Calculated properties

Tl$_2$HgCdInTa$_3$O$_{14}$ [#15]
functional: r2SCAN+rVV10
magnetization M: 0.00 μB/atom